Relaxed structures from a DFT study of an N vacancy near the interface of HfO2 on GaN(0001)

They can include metastable forms and reference structures, such as a clean host or a free molecule. Learned potentials proposed many of the starting structures, and made any amorphous part.

A periodic cell (Ga75H4Hf36N74O73, net moment 1 μB), relaxed in HSE06:
262
Lattice="11.4785 0 0 -0.4415 11.47 0 0.3635 -0.1144 23.3649" pbc="T T T"
N 6.725 0.427 0.083
N 8.955 2.608 0.092
N 5.78 3.385 0.084
N 2.57 3.982 0.115
N 4.895 6.392 0.126
N 10.254 7.875 0.1
N 0.996 10.259 0.117
N 0.576 1.599 0.193
N 10.981 4.727 0.156
N 1.841 7.029 0.151
N 7.004 8.639 0.208
N 4.169 9.351 0.217
N 8.014 5.641 0.274
N 9.335 10.932 0.333
N 3.669 0.987 0.365
Ga 4.375 4.575 0.72
Ga 0.558 8.434 0.703
Ga 8.823 9.082 0.724
Ga 8.489 0.851 0.789
Ga 10.737 2.918 0.827
Ga 7.55 3.792 0.782
Ga 1.264 5.264 0.804
Ga 9.839 6.111 0.829
Ga 5.845 10.082 0.841
Ga 2.8 10.604 0.764
Ga 5.395 1.633 0.868
Ga 2.25 2.208 0.903
Ga 6.637 6.865 0.945
Ga 3.56 7.615 0.894
Ga -0.331 11.396 0.99
N 4.447 4.578 2.721
N 0.519 8.399 2.708
N 8.89 9.141 2.727
N 8.476 0.769 2.756
N 5.384 1.547 2.803
N 2.274 2.265 2.839
N 10.684 3.009 2.799
N 7.58 3.82 2.757
N 1.362 5.323 2.767
N 9.785 6.105 2.785
N 6.674 6.861 2.848
N 3.585 7.628 2.821
N 5.835 9.983 2.795
N 2.734 10.677 2.758
N -0.368 11.422 2.888
Ga 6.718 0.281 3.426
Ga 3.614 0.987 3.41
Ga 8.908 2.542 3.412
Ga 5.801 3.341 3.395
Ga 2.7 4.067 3.408
Ga 11.092 4.807 3.418
Ga 8.027 5.592 3.429
Ga 4.897 6.336 3.421
Ga 1.802 7.11 3.394
Ga 10.232 7.899 3.383
Ga 7.138 8.671 3.408
Ga 4.065 9.43 3.395
Ga 0.988 10.145 3.424
Ga 9.316 10.918 3.413
Ga 0.511 1.753 3.471
N 6.711 0.249 5.369
N 3.606 1.001 5.364
N 0.506 1.764 5.413
N 8.907 2.534 5.378
N 5.809 3.316 5.352
N 2.707 4.075 5.37
N 11.104 4.824 5.386
N 8.022 5.595 5.381
N 4.923 6.352 5.366
N 1.825 7.119 5.359
N 10.227 7.887 5.358
N 7.142 8.653 5.366
N 4.057 9.422 5.351
N 0.961 10.161 5.38
N 9.334 10.93 5.37
Ga 8.472 0.744 6.013
Ga 5.378 1.518 5.971
Ga 2.282 2.282 5.995
Ga 10.668 3.047 6.038
Ga 7.578 3.808 5.998
Ga 4.476 4.576 5.994
Ga 1.386 5.347 6.018
Ga 9.788 6.107 6.013
Ga 6.689 6.874 6
Ga 3.602 7.639 5.963
Ga 0.507 8.383 6.012
Ga 8.903 9.152 6.021
Ga 5.82 9.929 5.99
Ga 2.727 10.684 5.993
Ga 11.104 11.437 6.002
N 5.385 1.5 7.912
N 2.282 2.293 7.945
N 4.479 4.574 7.939
N 3.627 7.647 7.913
N 5.82 9.922 7.939
N 2.716 10.686 7.942
N 11.549 -0.023 7.959
N 8.477 0.727 7.967
N 10.679 3.053 8.011
N 7.582 3.8 7.952
N 1.389 5.37 8.001
N 9.781 6.1 7.977
N 6.687 6.875 7.962
N 0.505 8.376 7.98
N 8.909 9.153 7.981
Ga 3.617 1.011 8.538
Ga 5.798 3.281 8.54
Ga 6.697 0.226 8.578
Ga 0.536 1.749 8.598
Ga 8.896 2.509 8.582
Ga 2.717 4.077 8.585
Ga 8.007 5.595 8.583
Ga 4.917 6.355 8.574
Ga 1.887 7.161 8.603
Ga 10.212 7.874 8.642
Ga 7.135 8.664 8.62
Ga 4.058 9.428 8.569
Ga 0.948 10.17 8.579
Ga 9.362 10.927 8.637
Ga 11.103 4.854 8.651
N 6.691 0.203 10.523
N 3.623 1.016 10.461
N 5.782 3.263 10.468
N 2.704 4.102 10.529
N 7.957 5.587 10.532
N 4.85 6.356 10.539
N 4.023 9.422 10.521
N 0.936 10.125 10.518
N 0.561 1.739 10.569
N 8.878 2.477 10.552
N 10.2 7.85 10.601
N 7.117 8.675 10.573
N 9.38 10.925 10.602
N 11.076 4.838 10.652
Ga 7.529 3.779 11.046
Ga 2.352 2.285 11.131
Ga 10.665 3.002 11.07
Ga 4.493 4.541 11.15
Ga 6.645 6.899 11.13
Ga 3.492 7.65 11.08
Ga 2.698 10.714 11.081
Ga 8.436 0.661 11.16
Ga 5.383 1.49 11.159
Ga 0.465 8.37 11.197
Ga 5.767 9.936 11.249
Ga 11.584 -0.051 11.267
Ga 1.391 5.334 11.294
Ga 9.684 6.1 11.311
Ga 8.881 9.151 11.33
O 10.603 2.784 12.923
O 7.518 3.676 12.911
H 8.863 9.224 12.886
O 2.508 10.983 12.867
O 5.364 1.265 12.959
O 2.506 2.312 13.016
O 4.823 4.247 12.969
O 2.134 5.157 13.049
O 6.387 6.91 12.968
O 3.359 7.821 12.984
O 0.606 8.654 13.033
O 0.333 0.078 13.13
O 8.306 0.605 13.08
O 9.211 6.224 13.079
O 5.629 9.922 13.103
Hf 1.529 7.001 13.844
Hf 8.815 2.464 13.893
Hf 0.713 1.93 13.986
Hf 3.904 0.811 14.149
Hf 6.48 5.124 14.07
Hf 5.106 8.06 14.147
Hf 3.444 4.369 14.443
Hf 1.223 10.187 14.354
O 4.731 6.078 14.626
Hf 6.873 11.086 14.608
O 11.439 5.946 14.666
O 8.944 4.099 15.042
Hf 9.441 6.185 15.014
O 6.785 9.005 14.967
O 1.868 0.793 15.161
O 1.514 3.385 15.226
O 3.083 10.45 15.169
O 10.445 1.846 15.365
O 2.417 5.932 15.434
O 5.567 0.372 15.536
O 7.727 1.701 15.485
O 3.991 2.49 15.478
O 1.434 8.265 15.457
O 7.444 6.301 15.572
O 5.969 4.099 15.732
O 11.31 10.16 15.804
O 8.526 10.725 15.858
O 4.274 8.391 16.094
O 9.681 7.937 16.22
Hf 0.707 4.939 16.319
Hf 7.816 8.851 16.646
Hf 10.702 0.181 16.673
Hf 5.993 2.22 16.673
O 9.981 5.252 16.844
Hf 9.365 3.145 16.889
Hf 4.194 10.396 16.856
Hf 2.512 2.203 17.044
Hf 2.972 7.147 16.994
O 6.231 10.151 17.142
Hf -0.011 8.583 17.165
O 2.447 4.338 17.343
O 4.642 5.863 17.308
Hf 6.663 5.466 17.403
O 7.516 3.46 17.535
O 0.713 6.584 17.501
O 0.828 1.205 17.551
O 11.377 3.614 17.617
O 3.537 0.508 17.718
O 6.899 7.497 17.894
O 2.041 8.893 17.864
O 9.789 1.448 18.027
O 4.421 2.822 18.111
O 10.622 10.2 18.183
O 6.1 0.903 18.323
O 8.196 9.563 18.664
Hf 3.823 4.736 18.798
Hf 10.384 5.621 18.849
O 8.415 5.798 18.805
O 4.417 9.828 18.845
O 3.063 6.718 19.067
O 10.439 7.647 19.116
Hf 11.518 2.262 19.194
O 5.865 4.848 19.238
Hf 6.377 10.556 19.162
O 2.11 2.745 19.326
Hf 4.343 1.152 19.606
O 10.069 3.726 19.643
Hf 7.909 7.585 19.705
Hf 2.851 8.909 19.715
Hf 9.647 10.468 19.946
O 11.401 0.558 20.307
O 8.362 0.16 20.422
O 6.438 8.908 20.433
O 2.337 10.686 20.375
O 5.723 0.06 20.727
O 5.563 2.5 20.689
O 1.366 5.115 20.782
O 1.356 7.882 20.86
O 3.91 4.698 20.953
O 9.039 8.733 20.99
Hf 6.16 4.404 21.145
O 10.067 5.898 21.064
O 4.004 7.916 21.132
O 6.89 6.455 21.179
O 11.157 9.861 21.247
O 2.955 1.475 21.314
O 11.665 2.845 21.293
O 7.937 3.406 21.277
Hf 10.841 7.826 21.296
Hf 2.132 3.336 21.436
Hf 2.645 6.433 21.446
Hf 7.103 1.333 21.49
Hf 1.443 -0.065 21.61
Hf 9.996 3.928 21.675
Hf 5.784 8.021 22.064
H 8.273 5.762 22.649
H 3.975 0.979 22.713
H 9.807 10.816 22.689

A periodic cell (Ga75H4Hf36N74O73, net moment 1 μB), relaxed in HSE06:
262
Lattice="11.4785 0 0 -0.4415 11.47 0 0.3635 -0.1144 23.3649" pbc="T T T"
N 6.719 0.445 0.076
N 8.922 2.626 0.08
N 5.756 3.436 0.078
N 10.265 7.885 0.081
N 0.993 10.286 0.114
N 0.583 1.653 0.159
N 2.56 4.032 0.153
N 10.95 4.748 0.168
N 4.866 6.431 0.151
N 1.846 7.066 0.231
N 7.011 8.652 0.213
N 4.162 9.372 0.207
N 3.646 1.024 0.321
N 7.997 5.661 0.277
N 9.331 10.958 0.311
Ga 0.543 8.465 0.727
Ga 8.837 9.096 0.711
Ga 8.478 0.871 0.799
Ga 5.38 1.666 0.842
Ga 10.703 2.944 0.82
Ga 7.53 3.815 0.79
Ga 4.359 4.611 0.756
Ga 1.229 5.292 0.844
Ga 9.819 6.135 0.839
Ga 5.84 10.101 0.847
Ga 2.793 10.634 0.76
Ga 2.241 2.248 0.92
Ga 6.631 6.879 0.974
Ga 3.558 7.658 0.954
Ga -0.333 11.44 0.96
N 4.418 4.601 2.745
N 0.491 8.418 2.72
N 8.867 9.154 2.713
N 2.718 10.696 2.749
N 8.448 0.782 2.755
N 5.356 1.564 2.781
N 2.251 2.284 2.845
N 10.653 3.024 2.795
N 7.549 3.834 2.761
N 1.327 5.339 2.793
N 9.752 6.119 2.792
N 5.809 9.994 2.795
N 6.643 6.874 2.868
N 3.561 7.648 2.86
N -0.392 11.448 2.86
Ga 6.686 0.296 3.425
Ga 3.591 1.004 3.418
Ga 8.878 2.555 3.42
Ga 5.769 3.353 3.404
Ga 2.667 4.087 3.437
Ga 11.059 4.821 3.441
Ga 7.997 5.602 3.449
Ga 1.769 7.127 3.423
Ga 10.2 7.913 3.391
Ga 7.117 8.687 3.42
Ga 4.038 9.448 3.422
Ga 0.961 10.17 3.416
Ga 9.296 10.93 3.403
Ga 0.482 1.772 3.472
Ga 4.867 6.354 3.463
N 6.667 0.25 5.366
N 3.571 1.006 5.369
N 0.467 1.774 5.409
N 8.863 2.538 5.382
N 5.763 3.322 5.356
N 2.66 4.085 5.393
N 11.065 4.831 5.404
N 7.974 5.597 5.398
N 4.872 6.358 5.399
N 1.775 7.123 5.376
N 10.178 7.89 5.351
N 7.1 8.655 5.375
N 4.015 9.414 5.367
N 0.923 10.174 5.363
N 9.295 10.931 5.355
Ga 11.504 -0.027 5.991
Ga 8.433 0.739 6.007
Ga 5.343 1.526 5.982
Ga 2.242 2.288 6.009
Ga 10.625 3.053 6.046
Ga 7.528 3.808 6.014
Ga 4.43 4.577 6.021
Ga 9.743 6.114 6.025
Ga 6.637 6.876 6.027
Ga 3.537 7.636 6.02
Ga 0.455 8.395 6.012
Ga 8.864 9.155 6.026
Ga 5.773 9.929 6.003
Ga 2.689 10.68 5.994
Ga 1.343 5.361 6.076
N 11.49 -0.019 7.937
N 5.352 1.502 7.92
N 0.414 8.405 7.945
N 5.756 9.906 7.948
N 2.679 10.657 7.932
N 8.429 0.707 7.956
N 2.239 2.281 7.957
N 10.621 3.045 8.012
N 7.516 3.787 7.968
N 4.42 4.562 7.96
N 9.722 6.097 7.982
N 6.612 6.863 7.989
N 3.524 7.618 7.967
N 8.853 9.144 7.984
N 1.337 5.377 8.059
Ga 3.584 0.978 8.511
Ga 6.653 0.206 8.576
Ga 0.482 1.739 8.585
Ga 8.836 2.49 8.57
Ga 5.727 3.284 8.586
Ga 2.667 4.071 8.636
Ga 7.95 5.585 8.584
Ga 4.824 6.336 8.618
Ga 7.083 8.658 8.619
Ga 4.001 9.381 8.605
Ga 0.895 10.183 8.552
Ga 9.317 10.916 8.638
Ga 11.045 4.85 8.668
Ga 10.158 7.866 8.654
Ga 1.753 7.209 8.756
N 3.64 0.907 10.419
N 6.661 0.16 10.517
N 8.795 2.425 10.534
N 5.712 3.258 10.528
N 7.892 5.561 10.531
N 0.898 10.177 10.483
N 0.502 1.705 10.554
N 2.723 3.946 10.577
N 10.939 4.78 10.648
N 4.769 6.295 10.588
N 10.188 7.812 10.637
N 7.091 8.656 10.563
N 3.994 9.323 10.566
N 9.34 10.895 10.609
Ga 10.568 2.935 11.046
Ga 7.475 3.746 11.035
Ga 0.558 8.341 11.017
Ga 5.361 1.452 11.132
Ga 2.351 2.133 11.062
Ga 6.57 6.884 11.067
Ga 2.679 10.64 11.058
Ga 8.392 0.62 11.17
Ga 3.427 7.545 11.217
Ga 4.431 4.5 11.34
Ga 9.6 6.071 11.326
Ga 8.864 9.114 11.331
Ga 5.738 9.9 11.254
Ga 11.104 11.388 11.264
Ga 1.217 4.712 11.515
O 1.867 6.366 11.946
O 5.425 1.284 12.935
O 2.57 2.049 12.912
O 10.52 2.681 12.901
O 7.482 3.641 12.902
O 6.421 6.951 12.909
O 0.694 8.654 12.942
H 8.839 9.191 12.892
O 2.608 10.877 12.863
O 0.371 0.039 13.131
O 8.322 0.596 13.103
O 8.997 6.101 13.137
O 3.495 7.877 13.134
O 5.738 9.954 13.127
O 4.694 4.455 13.216
Hf 0.781 1.975 13.833
Hf 1.637 7.085 13.821
Hf 8.791 2.458 13.906
Hf 6.853 5.293 14.026
Hf 3.961 0.796 14.074
Hf 5.212 8.12 14.176
Hf 1.255 10.2 14.308
O 0.08 5.899 14.513
Hf 6.971 11.029 14.63
O 5.214 6.246 14.875
O 8.878 4.153 15.014
Hf 9.605 6.232 15.032
O 6.922 8.974 14.971
O 1.919 0.841 15.142
O 1.532 3.34 15.086
Hf 4.109 4.522 15.181
O 3.108 10.49 15.196
O 2.586 5.935 15.283
O 10.448 1.881 15.378
O 5.681 0.299 15.535
O 4.193 2.393 15.544
O 1.468 8.309 15.453
O 7.801 1.692 15.565
O 6.093 4.094 15.694
O 7.661 6.38 15.703
O -0.083 10.216 15.821
O 8.598 10.676 15.916
O 4.305 8.396 16.133
Hf 0.819 4.844 16.18
O 9.806 7.947 16.228
Hf 10.715 0.195 16.644
Hf 6.095 2.121 16.712
O 10.117 5.24 16.743
Hf 7.854 8.716 16.69
Hf 4.263 10.365 16.841
Hf 2.551 2.019 16.882
Hf 9.411 3.145 16.864
Hf 2.965 7.142 16.982
O 2.598 4.148 17.081
O 4.559 5.594 17.143
Hf 0.091 8.616 17.164
O 6.311 10.064 17.158
O 0.876 6.528 17.335
Hf 6.677 5.439 17.417
O 0.891 1.211 17.614
O 7.556 3.47 17.559
O 11.441 3.635 17.576
O 3.554 0.408 17.733
O 2.097 8.872 17.889
O 9.842 1.49 18.02
O 6.799 7.447 17.975
O 4.385 2.688 18.192
O 10.659 10.213 18.166
O 6.174 0.836 18.311
O 8.515 5.868 18.668
O 8.264 9.443 18.675
Hf 3.722 4.579 18.817
Hf 10.481 5.633 18.753
O 4.476 9.847 18.867
O 3.119 6.632 18.976
O 10.797 7.618 19.071
Hf 11.555 2.325 19.191
O 5.801 4.831 19.217
Hf 6.461 10.478 19.163
O 1.989 3.251 19.41
Hf 4.395 0.992 19.623
O 10.094 3.785 19.586
Hf 2.926 8.863 19.731
Hf 7.893 7.504 19.781
Hf 9.728 10.431 19.923
O 11.476 0.561 20.28
O 8.438 0.113 20.398
O 2.484 10.67 20.424
O 6.504 8.886 20.489
O 5.822 -0.008 20.738
O 5.59 2.416 20.708
O 1.508 7.913 20.931
O 9.153 8.645 20.915
O 3.882 4.667 20.981
O 9.996 5.943 20.978
O 2.876 1.54 21.125
Hf 6.111 4.333 21.14
O 1.282 5.259 21.108
O 4.094 7.852 21.074
O 7.937 3.4 21.237
O 6.873 6.394 21.204
O 11.239 9.827 21.194
O 11.578 2.859 21.289
Hf 10.964 7.767 21.261
Hf 7.176 1.292 21.473
Hf 2.035 3.391 21.512
Hf 1.491 -0.078 21.57
Hf 9.957 3.98 21.639
Hf 2.735 6.429 21.605
Hf 5.794 8.017 22.117
H 3.966 1.022 22.672
H 8.228 5.782 22.655
H 9.778 10.867 22.666

A periodic cell (Ga75H4Hf36N74O73, charge -1), relaxed in HSE06:
262
Lattice="11.4785 0 0 -0.4415 11.47 0 0.3635 -0.1144 23.3649" pbc="T T T"
N 6.729 0.424 0.082
N 8.963 2.605 0.094
N 5.787 3.375 0.083
N 2.576 3.976 0.11
N 4.904 6.385 0.12
N 1.845 7.024 0.143
N 10.256 7.872 0.102
N 0.999 10.255 0.116
N 0.579 1.593 0.198
N 10.989 4.724 0.157
N 7.008 8.636 0.206
N 4.174 9.349 0.214
N 8.021 5.635 0.273
N 9.341 10.928 0.334
N 3.675 0.982 0.366
Ga 4.381 4.568 0.716
Ga 0.563 8.43 0.702
Ga 8.828 9.079 0.728
Ga 8.494 0.848 0.788
Ga 10.744 2.915 0.832
Ga 7.554 3.787 0.781
Ga 1.273 5.26 0.803
Ga 9.847 6.107 0.832
Ga 5.85 10.079 0.838
Ga 2.804 10.601 0.764
Ga 5.4 1.626 0.873
Ga 2.255 2.204 0.904
Ga 6.644 6.86 0.941
Ga 3.566 7.61 0.886
Ga -0.325 11.39 0.996
N 4.453 4.572 2.715
N 0.527 8.395 2.704
N 8.9 9.137 2.728
N 8.484 0.766 2.756
N 5.389 1.542 2.805
N 2.279 2.263 2.839
N 10.693 3.006 2.803
N 7.586 3.815 2.756
N 1.37 5.319 2.762
N 9.794 6.101 2.785
N 6.684 6.857 2.842
N 3.594 7.625 2.812
N 5.845 9.982 2.79
N 2.738 10.675 2.756
N -0.36 11.418 2.892
Ga 6.726 0.279 3.428
Ga 3.618 0.984 3.417
Ga 8.916 2.539 3.417
Ga 5.806 3.338 3.398
Ga 2.706 4.065 3.413
Ga 11.104 4.805 3.426
Ga 8.036 5.588 3.43
Ga 4.906 6.331 3.414
Ga 1.811 7.107 3.394
Ga 10.242 7.895 3.39
Ga 7.147 8.668 3.407
Ga 4.072 9.43 3.39
Ga 0.995 10.138 3.431
Ga 9.325 10.915 3.42
Ga 0.519 1.748 3.48
N 1.838 7.117 5.348
N 4.067 9.43 5.339
N 6.721 0.252 5.368
N 3.609 1.001 5.368
N 0.516 1.758 5.42
N 8.916 2.533 5.379
N 5.814 3.314 5.352
N 2.712 4.075 5.37
N 11.117 4.821 5.389
N 8.033 5.59 5.378
N 4.937 6.344 5.351
N 10.242 7.883 5.359
N 7.154 8.651 5.361
N 0.969 10.152 5.383
N 9.346 10.928 5.374
Ga 8.483 0.741 6.018
Ga 5.382 1.516 5.976
Ga 2.289 2.287 6.011
Ga 10.678 3.045 6.046
Ga 7.584 3.806 6.002
Ga 4.479 4.575 5.998
Ga 1.399 5.357 6.041
Ga 9.799 6.104 6.02
Ga 6.698 6.87 5.995
Ga 3.617 7.64 5.95
Ga 0.526 8.37 6.038
Ga 8.917 9.147 6.025
Ga 5.83 9.929 5.986
Ga 2.731 10.681 6.002
Ga 11.119 11.428 6.019
N 5.385 1.499 7.915
N 4.477 4.574 7.939
N 6.707 6.874 7.949
N 3.672 7.66 7.868
N 5.84 9.93 7.928
N 2.715 10.685 7.948
N 11.567 -0.038 7.975
N 8.49 0.726 7.968
N 2.286 2.303 7.959
N 10.687 3.046 8.013
N 7.582 3.795 7.954
N 1.399 5.39 8.007
N 9.788 6.095 7.976
N 0.53 8.353 7.991
N 8.926 9.148 7.98
Ga 3.614 1.01 8.55
Ga 5.792 3.283 8.545
Ga 6.706 0.23 8.577
Ga 0.544 1.74 8.61
Ga 8.902 2.51 8.586
Ga 2.706 4.099 8.615
Ga 8.016 5.593 8.584
Ga 4.931 6.359 8.559
Ga 7.148 8.663 8.612
Ga 4.075 9.433 8.554
Ga 0.955 10.133 8.618
Ga 9.374 10.921 8.644
Ga 11.119 4.855 8.658
Ga 1.963 7.178 8.701
Ga 10.235 7.867 8.654
N 6.693 0.213 10.518
N 3.604 1.018 10.472
N 5.759 3.266 10.472
N 7.94 5.579 10.529
N 4.871 6.357 10.518
N 4.042 9.445 10.502
N 0.559 1.717 10.58
N 8.868 2.473 10.555
N 2.658 4.153 10.562
N 11.039 4.814 10.642
N 10.169 7.837 10.607
N 7.116 8.68 10.561
N 0.93 10.042 10.561
N 9.383 10.921 10.607
Ga 3.438 7.643 10.938
Ga 7.51 3.776 11.042
Ga 2.342 2.315 11.133
Ga 10.662 2.989 11.065
Ga 4.466 4.564 11.149
Ga 6.635 6.905 11.114
Ga 2.687 10.693 11.083
Ga 8.439 0.658 11.154
Ga 5.37 1.489 11.156
Ga 5.766 9.94 11.227
Ga 9.665 6.082 11.306
Ga 0.452 8.222 11.298
Ga 8.878 9.143 11.325
Ga 11.159 11.377 11.279
Ga 1.3 5.446 11.365
O 10.605 2.786 12.926
O 7.513 3.684 12.911
O 3.336 7.817 12.921
H 8.835 9.23 12.882
O 2.51 10.98 12.873
O 5.371 1.272 12.959
O 2.511 2.301 13.023
O 4.833 4.27 12.97
O 6.378 6.938 12.958
O 0.335 0.084 13.147
O 8.31 0.611 13.075
O 2.149 5.126 13.096
O 9.18 6.206 13.081
O 0.557 8.689 13.116
O 5.63 9.942 13.087
Hf 1.534 7.003 13.824
Hf 8.811 2.472 13.882
Hf 0.718 1.935 13.986
Hf 3.901 0.819 14.137
Hf 6.481 5.155 14.051
Hf 5.067 8.079 14.1
Hf 1.221 10.194 14.367
Hf 3.454 4.389 14.451
O 4.728 6.109 14.621
Hf 6.865 11.087 14.583
O 11.438 5.949 14.677
O 8.95 4.102 15.037
Hf 9.445 6.186 15.009
O 6.758 9.012 14.958
O 1.874 0.805 15.174
O 1.512 3.379 15.25
O 3.094 10.46 15.169
O 10.439 1.847 15.37
O 5.575 0.379 15.528
O 7.727 1.715 15.48
O 4.001 2.491 15.483
O 2.412 5.938 15.455
O 1.445 8.259 15.489
O 7.447 6.317 15.574
O 5.968 4.118 15.717
O 11.306 10.167 15.816
O 8.516 10.722 15.847
O 4.271 8.409 16.088
O 9.674 7.943 16.218
Hf 0.705 4.945 16.325
Hf 7.799 8.847 16.625
Hf 10.684 0.182 16.671
Hf 5.987 2.233 16.652
O 9.963 5.248 16.848
Hf 9.359 3.146 16.88
Hf 4.205 10.416 16.851
Hf 2.503 2.203 17.03
Hf 2.967 7.182 16.977
O 6.233 10.151 17.147
Hf -0.02 8.586 17.161
O 4.638 5.87 17.298
O 2.432 4.331 17.364
Hf 6.662 5.472 17.391
O 0.816 1.208 17.548
O 7.508 3.466 17.527
O 0.674 6.578 17.533
O 11.367 3.621 17.625
O 3.529 0.511 17.716
O 6.898 7.5 17.893
O 2.015 8.896 17.882
O 9.782 1.449 18.031
O 4.424 2.834 18.107
O 10.617 10.202 18.189
O 6.083 0.9 18.306
O 8.193 9.567 18.661
Hf 3.821 4.756 18.786
Hf 10.383 5.616 18.847
O 8.409 5.791 18.81
O 4.412 9.823 18.839
O 3.065 6.734 19.061
O 10.38 7.645 19.133
Hf 11.516 2.258 19.191
O 5.865 4.86 19.231
Hf 6.371 10.558 19.16
O 2.121 2.706 19.33
Hf 4.336 1.179 19.588
O 10.071 3.724 19.653
Hf 7.927 7.592 19.689
Hf 2.849 8.913 19.715
Hf 9.639 10.471 19.947
O 11.389 0.562 20.316
O 8.353 0.168 20.419
O 6.438 8.912 20.429
O 2.322 10.681 20.379
O 5.715 0.074 20.718
O 5.565 2.514 20.678
O 1.382 5.102 20.75
O 3.918 4.705 20.948
O 1.342 7.873 20.854
O 9.029 8.747 21.006
Hf 6.165 4.418 21.131
O 10.079 5.892 21.077
O 4.002 7.914 21.137
O 6.9 6.461 21.173
O 11.156 9.863 21.246
O 2.963 1.469 21.327
O 11.677 2.845 21.296
O 7.938 3.41 21.28
Hf 10.829 7.83 21.299
Hf 2.143 3.33 21.427
Hf 2.639 6.433 21.434
Hf 7.094 1.34 21.488
Hf 1.437 -0.062 21.612
Hf 10.001 3.924 21.68
Hf 5.792 8.019 22.055
H 8.284 5.755 22.648
H 3.977 0.975 22.714
H 9.813 10.809 22.691
